Computed values

r2SCAN + Kubo-Greenwood on PBEsol geometries run on cobalt metal (Co) [P63/mmc, #194], Si randomly substituted for Co, 12.0 per 100 host sites, ferromagnetic initial configuration, static lattice, directionally averaged, two-current model (remark: not checked against measurements; spin mixing could raise it; this functional tends to overestimate metals' moments) finished: residual electrical resistivity = 54.6 μΩ-cm, residual electrical resistivity normalized by defect concentration = 4.6 μΩ cm per % of sites
PBEsol + Kubo-Greenwood run on dinickel silicide (Ni2Si) [Pnma, #62], random distribution of nickel vacancies, 12.0 defects per 100 lattice sites, i.e. 18% of the Ni sublattice, static lattice, directionally averaged (remark: not checked against measurements) finished: residual electrical resistivity = 79.0 μΩ-cm, residual electrical resistivity normalized by defect concentration = 6.6 μΩ cm per % of sites
LDA + Kubo-Greenwood on PBEsol geometries run on tantalum disilicide (TaSi2) [P6222, #180], random distribution of tantalum vacancies, 5.8 defects per 100 lattice sites, i.e. 17% of the Ta sublattice, static lattice, directionally averaged (remark: not checked against measurements) finished: residual electrical resistivity = 182 μΩ-cm, residual electrical resistivity normalized by defect concentration = 31 μΩ cm per % of sites
r2SCAN + Kubo-Greenwood on PBEsol geometries run on tungsten silicide (WSi2) [I4/mmm, #139], hydrogen atoms inserted at random interstitial positions, c = 5.8/100 per lattice site, no phonons, direction-averaged (remark: not checked against measurements; over 15% unsure, as the sampled cells differ; the extrapolation to zero broadening is over 20% unsure; the host has few or slow carriers, so it may be off severalfold; functionals differ widely on it) finished: residual electrical resistivity = 14.7 μΩ-cm, residual electrical resistivity normalized by defect concentration = 2.5 μΩ cm per % of sites
r2SCAN + Kubo-Greenwood on PBEsol geometries run on hafnium(III) nitride (HfN) [Fm-3m, #225], Cl randomly substituted for N, 2.9 defects per 100 lattice sites, i.e. 6% of the N sublattice, static lattice, directionally averaged (remark: not checked against measurements) finished: residual electrical resistivity = 16.6 μΩ-cm, residual electrical resistivity normalized by defect concentration = 5.8 μΩ cm per % of sites
LDA + Kubo-Greenwood on PBEsol geometries run on Mo72N18O10 with an amorphous structure, melt-quench model, fixed atomic positions (remark: the same calculation in r2SCAN missed its lab check on glasses; a learned potential made the glass) finished: ρ0 = 147 μΩ-cm
PBEsol + Kubo-Greenwood run on Ru80Al20 with an amorphous structure, melt-quench model, fixed atomic positions (remark: the same calculation in r2SCAN missed its lab check on glasses; one sample is partly crystalline; a learned potential made the glass) finished: ρ0 = 120 μΩ-cm
LDA + Kubo-Greenwood on PBEsol geometries run on elemental tantalum (Ta) [Im-3m, #229], Si randomly substituted for Ta, c = 3.0/100 per lattice site, no phonons, direction-averaged (remark: not checked against measurements) finished: residual electrical resistivity = 15.6 μΩ-cm, residual electrical resistivity normalized by defect concentration = 5.2 μΩ cm per % of sites
LDA + Kubo-Greenwood on PBEsol geometries run on Rh80Al20 with an amorphous structure, melt-quench model, fixed atomic positions (remark: the same calculation in r2SCAN missed its lab check on glasses; one sample is partly crystalline; a learned potential made the glass) finished: ρ0 = 94.1 μΩ-cm
r2SCAN + Kubo-Greenwood on PBEsol geometries run on Al2Y [Fd-3m, #227], random distribution of aluminum vacancies, 5.9 defects per 100 lattice sites, i.e. 9% of the Al sublattice, static lattice, directionally averaged (remark: not checked against measurements) finished: residual electrical resistivity = 108 μΩ-cm, residual electrical resistivity normalized by defect concentration = 18 μΩ cm per % of sites
r2SCAN + Kubo-Greenwood on PBEsol geometries run on copper (Cu) [Fm-3m, #225], carbon atoms inserted at random interstitial positions, c = 5.8/100 per lattice site, no phonons, direction-averaged (remark: not checked against measurements) finished: residual electrical resistivity = 45.5 μΩ-cm, residual electrical resistivity normalized by defect concentration = 7.9 μΩ cm per % of sites
LDA + Kubo-Greenwood on PBEsol geometries run on amorphous Ir80O20, melt-quenched, atoms at rest (remark: the same calculation in r2SCAN missed its lab check on glasses; its elements have begun to separate, so it may depend on the cell's size; a learned potential made the glass) finished: ρ0 = 116 μΩ-cm
LDA + Kubo-Greenwood on PBEsol geometries run on rhodium aluminide (RhAl) [Pm-3m, #221], Cu randomly substituted for Al, 6.1 defects per 100 lattice sites, i.e. 12% of the Al sublattice, static lattice, directionally averaged (remark: not checked against measurements; the extrapolation to zero broadening is over 20% unsure) finished: residual electrical resistivity = 32.8 μΩ-cm, residual electrical resistivity normalized by defect concentration = 5.3 μΩ cm per % of sites
r2SCAN + Kubo-Greenwood on PBEsol geometries run on tantalum(III) nitride (TaN) [Fm-3m, #225], random distribution of tantalum vacancies, 12.0 defects per 100 lattice sites, i.e. 24% of the Ta sublattice, static lattice, directionally averaged (remark: not checked against measurements; the true value may be far higher, owing to localization; the perfect host distorts too; part may come from the host's own distortion) finished: residual electrical resistivity = 326 μΩ-cm, residual electrical resistivity normalized by defect concentration = 27 μΩ cm per % of sites
PBEsol + Kubo-Greenwood run on Ru2Al3 [I4/mmm], randomly placed interstitial O atoms, 12.0 per 100 lattice sites, atoms at rest, averaged over directions (remark: not checked against measurements; a cell changed shape, which a film might not allow) finished: residual electrical resistivity = 67.5 μΩ-cm, residual electrical resistivity normalized by defect concentration = 5.6 μΩ cm per % of sites
PBEsol + Kubo-Greenwood run on ZrN [Fm-3m], randomly placed Al atoms on Zr sites, 2.9 per 100 lattice sites, or 6% of the Zr sites, atoms at rest, averaged over directions (remark: not checked against measurements) finished: residual electrical resistivity = 12.3 μΩ-cm, residual electrical resistivity normalized by defect concentration = 4.3 μΩ cm per % of sites
LDA + Kubo-Greenwood on PBEsol geometries run on cobalt monosilicide (CoSi) [P213, #198], carbon atoms inserted at random interstitial positions, c = 3.1/100 per lattice site, no phonons, direction-averaged (remark: not checked against measurements; unreliable and perhaps mostly an artifact, as the method gives even the perfect crystal a sizable resistivity; the host has few or slow carriers, so it may be off severalfold; the interstitials may not be on their most stable site; another site could change it twofold or more) finished: residual electrical resistivity = 395 μΩ-cm, residual electrical resistivity normalized by defect concentration = 130 μΩ cm per % of sites
PBEsol + Kubo-Greenwood run on NiSi [Pnma], randomly placed interstitial O atoms, 6.2 per 100 lattice sites, atoms at rest, averaged over directions (remark: not checked against measurements; a cell changed shape, which a film might not allow; not fully relaxed) finished: residual electrical resistivity = 114 μΩ-cm, residual electrical resistivity normalized by defect concentration = 18 μΩ cm per % of sites
r2SCAN + Kubo-Greenwood on PBEsol geometries run on NiSi2 [Fm-3m], randomly placed Ni vacancies, 12.1 per 100 lattice sites, or 36% of the Ni sites, atoms at rest, averaged over directions (remark: not checked against measurements) finished: residual electrical resistivity = 78.9 μΩ-cm, residual electrical resistivity normalized by defect concentration = 6.5 μΩ cm per % of sites
LDA + Kubo-Greenwood on PBEsol geometries run on ditungsten nitride (W2N) [I41/amd, #141], H randomly substituted for N, 12.0 defects per 100 lattice sites, i.e. 36% of the N sublattice, static lattice, directionally averaged (remark: not checked against measurements) finished: residual electrical resistivity = 77.8 μΩ-cm, residual electrical resistivity normalized by defect concentration = 6.5 μΩ cm per % of sites
LDA + Kubo-Greenwood on PBEsol geometries run on Rh [Fm-3m], randomly placed P atoms on Rh sites, 5.8 per 100 lattice sites, atoms at rest, averaged over directions (remark: not checked against measurements) finished: residual electrical resistivity = 24.4 μΩ-cm, residual electrical resistivity normalized by defect concentration = 4.2 μΩ cm per % of sites
PBEsol + Kubo-Greenwood run on ruthenium monoaluminide (RuAl) [Pm-3m, #221], random distribution of ruthenium vacancies, 2.8 defects per 100 lattice sites, i.e. 6% of the Ru sublattice, static lattice, directionally averaged (remark: not checked against measurements) finished: residual electrical resistivity = 18.8 μΩ-cm, residual electrical resistivity normalized by defect concentration = 6.6 μΩ cm per % of sites
r2SCAN + Kubo-Greenwood on PBEsol geometries run on zirconium trialuminide (Al3Zr) [I4/mmm, #139], anti-site disordering, tetragonal D0_23, chemical long-range order 0.90 (ordered: 1, random: 0), frozen lattice, mean over directions (remark: not checked against measurements) finished: residual electrical resistivity = 119 μΩ-cm
PBEsol + Kubo-Greenwood run on TiAl [P4/mmm], randomly placed Ti atoms on Al sites, 11.8 per 100 lattice sites, or 24% of the Al sites, atoms at rest, averaged over directions (remark: not checked against measurements) finished: residual electrical resistivity = 123 μΩ-cm, residual electrical resistivity normalized by defect concentration = 10 μΩ cm per % of sites